First-principles data

compound; space group; case; method; remark; result
vacancy-ordered double perovskite cesium hexachlorostannate; -; +1.2% biaxial strain in the (001) plane; PET-OMat-S (machine-learned potential); -; "energy difference ΔE with respect to the unstrained lattice 0.379 meV atom⁻¹; half-trace of the in-plane stress tensor (compression negative) 0.147 GPa"
Pt8GeSi7; Pm; -3% biaxial strain in the (100) plane; SevenNet-0 (machine-learned potential); -; "energy difference ΔE with respect to the unstrained lattice 10.54 meV atom⁻¹; half-trace of the in-plane stress tensor (compression negative) -3.661 GPa"
CuInPCl; I212121; +2% biaxial strain in the (001) plane; MACE-MPA-0 (machine-learned potential); doubtful: it relaxed to a cell whose proportions differ from the given one's by over 8%; "energy difference ΔE with respect to the unstrained lattice 0.344 meV atom⁻¹; half-trace of the in-plane stress tensor (compression negative) 1.084 GPa"
WMoS2Se2; P3m1; +2.4% shear strain between [11-20] and [0001]; PBE+D3(BJ); -; "energy difference ΔE with respect to the unstrained lattice 0.741 meV atom⁻¹; τ 0.519 GPa"
dyscrasite (Ag3Sb); Pmm2; +2% uniaxial strain along [001]; PBEsol; doubtful; energy difference ΔE with respect to the unstrained lattice 1.208 meV atom⁻¹
tetragonal Cd2SSe; P-4m2; -1.5% biaxial strain in the (001) plane; RPBE; -; "energy difference ΔE with respect to the unstrained lattice 2.006 meV atom⁻¹; half-trace of the in-plane stress tensor (compression negative) -0.697 GPa"
tetragonal ZnCdS2; P-4m2; +1% biaxial strain in the (110) plane; PBE+D3; -; "energy difference ΔE with respect to the unstrained lattice 0.827 meV atom⁻¹; half-trace of the in-plane stress tensor (compression negative) 0.647 GPa"
monoclinic W3Ti; C2/m; +2% uniaxial strain along [010], other dimensions held; EAM (force field); -; "energy difference ΔE with respect to the unstrained lattice 8.151 meV atom⁻¹; axial stress under uniaxial loading (tensile positive) 7.873 GPa"
high-temperature clinoenstatite (magnesium metasilicate); C2/c; +3% biaxial strain in the (001) plane; PET-MAD-S 1.6 (machine-learned potential); -; "energy difference ΔE with respect to the unstrained lattice 11.07 meV atom⁻¹; half-trace of the in-plane stress tensor (compression negative) 5.261 GPa"
orthorhombic SnHfPb2O6; Pmm2; -1% biaxial strain in the (010) plane; PET-OMat-S (machine-learned potential); -; "energy difference ΔE with respect to the unstrained lattice 2.087 meV atom⁻¹; half-trace of the in-plane stress tensor (compression negative) -2.397 GPa"
MoTiWS6; -; isolated sheet, +1% uniaxial strain in its plane, at right angles to a shortest lattice vector, other dimensions held; CHGNet 0.3.0 (machine-learned potential); -; "energy difference ΔE with respect to the unstrained lattice 0.779 meV atom⁻¹; σ_2D (uniaxial, tensile positive) 0.855 N/m"
Bi3SbTe6; Pm; +1.2% uniaxial strain along [100]; r2SCAN+D3(BJ); -; "energy difference ΔE with respect to the unstrained lattice 0.792 meV atom⁻¹; axial stress under uniaxial loading (tensile positive) 0.618 GPa"
hexagonal Pt5La; P6/mmm; +5.4% shear strain between [1-100] and [11-20]; PBE; -; "energy difference ΔE with respect to the unstrained lattice 10.86 meV atom⁻¹; τ 3.413 GPa"
orthorhombic Ge3Si5; Amm2; -1.6% uniaxial strain along [010]; Tersoff (force field); -; "energy difference ΔE with respect to the unstrained lattice 2.396 meV atom⁻¹; axial stress under uniaxial loading (tensile positive) -2.276 GPa"
monoclinic MoWCr2N4; Cm; -1.2% biaxial strain in the (100) plane; PET-OMat-S (machine-learned potential); -; "energy difference ΔE with respect to the unstrained lattice 4.020 meV atom⁻¹; half-trace of the in-plane stress tensor (compression negative) -6.387 GPa"
orthorhombic Hf2BiKO6; Amm2; +1.6% biaxial strain in the (001) plane; PBE; doubtful; energy difference ΔE with respect to the unstrained lattice 6.222 meV atom⁻¹
Cu3Ni; I4/mmm; -1% uniaxial strain along [100]; PET-MAD-S 1.6 (machine-learned potential); -; "energy difference ΔE with respect to the unstrained lattice 0.291 meV atom⁻¹; axial stress under uniaxial loading (tensile positive) -0.866 GPa"
rhombohedral NbTaLi2O6; R-3; -2% biaxial strain in the (0001) plane; PBE; doubtful: it includes the strain energy of another functional's geometry; energy difference ΔE with respect to the unstrained lattice 15.42 meV atom⁻¹
tetragonal GaZn2CuS4; I-42m; +2% uniaxial strain along [001]; PET-MAD-S 1.6+D3(BJ) (machine-learned potential); -; "energy difference ΔE with respect to the unstrained lattice 1.297 meV atom⁻¹; axial stress under uniaxial loading (tensile positive) 1.124 GPa"
monoclinic VTaSe5; Pm; -1% biaxial strain in the (001) plane; PET-OMat-S+D3(BJ) (machine-learned potential); -; "energy difference ΔE with respect to the unstrained lattice 0.709 meV atom⁻¹; half-trace of the in-plane stress tensor (compression negative) -0.428 GPa"
NbTa2O6; P-3m1; +2.4% biaxial strain in the (0001) plane, other dimensions held; CHGNet 0.3.0 (machine-learned potential); -; "energy difference ΔE with respect to the unstrained lattice 23.45 meV atom⁻¹; half-trace of the in-plane stress tensor (compression negative) 13.32 GPa"
Pb2MoO5; C2/m; +2% uniaxial strain along [100]; PET-MAD-S 1.6 (machine-learned potential); -; "energy difference ΔE with respect to the unstrained lattice 1.111 meV atom⁻¹; axial stress under uniaxial loading (tensile positive) 0.997 GPa"
chalcopyrite copper gallium diselenide; -; +0.8% biaxial strain in the (001) plane; LDA; -; "energy difference ΔE with respect to the unstrained lattice 0.766 meV atom⁻¹; half-trace of the in-plane stress tensor (compression negative) 0.717 GPa"
orthorhombic NbAlPb2O6; Pmm2; +0.75% biaxial strain in the (001) plane; PET-MAD-S 1.6 (machine-learned potential); -; "energy difference ΔE with respect to the unstrained lattice 1.209 meV atom⁻¹; half-trace of the in-plane stress tensor (compression negative) 2.114 GPa"
orthorhombic Zn3SeTe2; Cmc21; +4.5% biaxial strain in the (001) plane; Stillinger-Weber (force field); -; "energy difference ΔE with respect to the unstrained lattice 36.73 meV atom⁻¹; half-trace of the in-plane stress tensor (compression negative) 4.756 GPa"
tetragonal SnTiBa2O6; P4/mmm; +3% uniaxial strain along [110]; LAK; -; "energy difference ΔE with respect to the unstrained lattice 9.471 meV atom⁻¹; axial stress under uniaxial loading (tensile positive) 7.739 GPa"
Hf2Zr2S3Se5; P3m1; +3% biaxial strain in the (0001) plane; MACE-MPA-0+D3(BJ) (machine-learned potential); -; "energy difference ΔE with respect to the unstrained lattice 17.21 meV atom⁻¹; half-trace of the in-plane stress tensor (compression negative) 3.723 GPa"
monoclinic CrMo2NbN4; P2/m; +2.25% uniaxial strain along [100]; PET-OMat-S (machine-learned potential); -; "energy difference ΔE with respect to the unstrained lattice 5.445 meV atom⁻¹; axial stress under uniaxial loading (tensile positive) 7.675 GPa"
ZrSSe; -; isolated sheet, +2% biaxial strain in its plane; PBE; -; "energy difference ΔE with respect to the unstrained lattice 8.488 meV atom⁻¹; avg. in-plane σ_2D (tension > 0) 1.603 N/m"
Zr3TiO8; Amm2; -0.5% uniaxial strain along [100]; PBE; -; "energy difference ΔE with respect to the unstrained lattice 0.141 meV atom⁻¹; axial stress under uniaxial loading (tensile positive) -0.692 GPa"
rhombohedral Mn3NiLi2O8; R-3m; -1% biaxial strain in the (0001) plane; SevenNet-l3i5+D3(BJ) (machine-learned potential); not the ground state; "energy difference ΔE with respect to the unstrained lattice 1.525 meV atom⁻¹; half-trace of the in-plane stress tensor (compression negative) -2.487 GPa"
GeSiO4; Cmmm; +3% uniaxial strain along [100], other dimensions held; rigid-ion Morse (force field); -; "energy difference ΔE with respect to the unstrained lattice 10.42 meV atom⁻¹; axial stress under uniaxial loading (tensile positive) 11.90 GPa"